First-principles data

We ran r²SCAN on HSE06 geometries on the Ge-B pair (Ge_Al–B_Al) in 2H-aluminum nitride (charge 0, spin 1/2, about C1 symmetry, nucleus: Al with 4 N at 1.85 to 1.90 Å, 3.24 Å from the atom with the most spin) (remark: this charge is never the stable one) and found that its ²⁷Al quadrupolar coupling constant is 2.05 MHz and its Voronoi atomic spin population ρ is 0.019 electrons.

We ran PBEsol on HSE06 geometries on the Zr-Sn pair (Zr_Si–Sn_Si) in α-quartz silica (space group #154) (charge +1, spin 1/2, about C1 symmetry, nucleus: Zr with 6 O at 1.89 to 2.74 Å, part of the defect, 2.33 Å from the atom with the most spin) (remark: the isotropic part is numerically unsure by about 3 MHz; the isotropic part lacks core polarization) and found that its ⁹¹Zr isotropic hyperfine coupling constant is 13.3 MHz.

We ran r²SCAN on an O atom (bonded to 3 Ga; 1.72 Å from the defect) at an O vacancy (charge +2; the missing O was bonded to 3 Ga; nearest metals Ga at 1.9 Å, Ga at 1.9 Å, Ga at 2.0 Å, Ga at 3.5 Å and Ga at 3.6 Å) in amorphous oxide of In and Ga in the atomic ratio 1:5 (remark: such values missed their lab check; a learned potential made the glass) and found that its nuclear quadrupole coupling constant C_Q of ¹⁷O is 4.85 MHz and its asymmetry parameter of the nuclear quadrupole interaction is 0.34.

When the band of the umbrella of CH3 bonded to Al (one mode per cell) at the reacting site after the step AlMe3 → AlMe2* + Me* on clean Rh(111) (1.0 nm² cell) is calculated with r²SCAN+rVV10 (remark: not checked against measurements; the product may have lower forms), the I_IR per cell (E ⊥ surface) is 9.2 km/mol.

When V–tBu bond cleavage in gaseous V(tBu)Cl3 to form VCl3 and tBu is calculated with ωB97M-V//ωB97X-D3(BJ) (remark: not checked against measurements), the bond dissociation energy at 0 K is 1.56 eV.

When the reaction P=O + HCl → P(Cl)-OH of one molecule with one P=O bond in P-doped amorphous SiO2 (PSG) with eight Si atoms for every P atom (simulation cell Si32P4O74) (at one 1.45 Å bond picked for a low transition state, with the attacked P bonded to 4 O, and the double bond's O to 1 P, at the transition state) is calculated with r²SCAN+rVV10 (remark: the glass is a bond-switching model; the highest of 2 saddles), the net atomic charge on the attacked P (Bader) is 3.57 e, the Bader charge of the double-bond O is -1.40 e, the net Bader charge on the reacting molecule's Cl is -0.60 e and the AIM charge on the hydrogen atom being transferred is 0.68 e.

When the H-Ti pair (H_i–Ti_Hf) in polar orthorhombic hafnium oxide (space group #29) (charge -3, C1 symmetry, atom: the defect's H, with 2 Hf and 5 O as neighbours) is calculated with r²SCAN, the on-site force constant along the stiffest axis (all other atoms fixed) is 8.90 eV/Å², the intermediate principal value of the onsite force-constant tensor Φ_ii (all other atoms clamped) is 7.21 eV/Å², the self-force constant along the softest principal axis with the rest of the lattice frozen is 4.03 eV/Å² and the harmonic ZPE(H) − ZPE(D) is 72 meV.

We ran HSE06 on Ca on Ga's site next to Ca on Ga's site in wurtzite GaN (space group P63mc) (charge -1, spin 1/2, about Cs symmetry, nucleus: N with 2 Ga at 1.91 Å and 2 Ca at 2.24 to 2.29 Å, with the most spin) and found that its nitrogen-14 hyperfine interaction tensor eigenvalue closest to zero is -15.0 MHz, its principal component of A(¹⁴N) with the second-largest magnitude is -15.1 MHz, its ¹⁴N hyperfine A-tensor eigenvalue with the largest absolute value is 97.2 MHz and its part of the ¹⁴N hyperfine constant a_iso due to core-electron spin polarization is -37.7 MHz.

We ran B2GP-PLYP-D3(BJ)//ωB97X-D3(BJ) on gas-phase electron-impact loss of the hmds ligand as a rearranged cation from MoCl5(hmds), leaving neutral MoCl5 with 2 e⁻ in the final state (hmds: bis(trimethylsilyl)amido) (remark: not checked against measurements) and found that its thermochemical reaction threshold ΔE(0 K) is 7.69 eV.

We ran r²SCAN on Ni in an interstitial position (Ni_i) in ruthenium monosilicide (space group #221) and found that its Bader charge on Ni is -1.01 e, its atomic magnetic moment of nickel is 0 μB, its relaxation volume is 20.5 Å^3, its shortest Ni-Si interatomic distance is 2.02 angstrom and its shortest Ni-Ru interatomic distance is 2.11 angstrom.

We ran HSE06 ΔSCF on an N atom (bonded to 4 Ga at 1.95 to 2.00 Å; 3.1 Å from the defect's centre; 6.2 Å into the GaN from the interface at the N face (000-1) of GaN) at an N vacancy (charge 0; spin moment 1 μB; 6.2 Å into the GaN from the interface at the N face (000-1) of GaN) in a stack of pseudomorphic Al0.25Ga0.75N on GaN(0001) (remark: atoms' shifts narrowly missed their lab check; one small model of the interface; the alloy is an ordered stand-in; the mean of any spin-split line) and found that its N 1s binding energy shift referenced to the average in the interior of defect-free GaN is 0.01 eV.

We ran PBEsol at r²SCAN's lattice on Ga on As's site next to interstitial Li in zinc-blende GaAs (space group F-43m) (charge -1, C3v symmetry, local vibrational mode: the 3rd highest of 3, mostly of atoms other than the defect's Li) (remark: may lie within the host's longitudinal optical band) and found that its ω_harm (64-site cell, 1 k-point) is 293 cm-1.